Simulation summary

Mg8Ag3In3 [P4/mmm, tetragonal]; PBEsol; net spin moment 0.00 Bohr magnetons per atom
WMoRu2 [Pmm2]; SCAN; net spin moment 0.00 Bohr magnetons per atom
Zr2TiS3Br3 [Pmmn, orthorhombic]; r²SCAN+rVV10; net spin moment 0.00 Bohr magnetons per atom
AgGaAl4 [R-3m]; revTPSS; net spin moment 0.00 Bohr magnetons per atom
(As2)(As4S4) [P-4m2, tetragonal]; HSE06+D3; net spin moment 0.00 Bohr magnetons per atom
MoBS3 [P-3m1]; r²SCAN+rVV10; net spin moment 0.00 Bohr magnetons per atom
InMo2Se4 [R-3m, rhombohedral]; r²SCAN; net spin moment 0.00 Bohr magnetons per atom
NaPbLaSn(P2S6)2 [P1, triclinic]; SCAN; net spin moment 0.00 Bohr magnetons per atom
NbN [R-3m, rhombohedral]; PBEsol; net spin moment 0.00 Bohr magnetons per atom
WSi2 [C222]; r²SCAN; net spin moment 0.00 Bohr magnetons per atom
ReTcO6 [P4/mmm]; r²SCAN; net spin moment 0.00 Bohr magnetons per atom
Mg3B7 [P6/m, hexagonal]; r²SCAN; net spin moment 0.00 Bohr magnetons per atom
Gd2CrN2 [I4/mmm, tetragonal]; r²SCAN; net spin moment 0.00 Bohr magnetons per atom
Ag2Sn2Ge3P6 [I-42m, tetragonal]; r²SCAN; net spin moment 0.00 Bohr magnetons per atom
KAu2Tl [Pmma, orthorhombic]; r²SCAN; net spin moment 0.00 Bohr magnetons per atom
CaMgAu4 [F-43m, cubic]; r²SCAN; net spin moment 0.00 Bohr magnetons per atom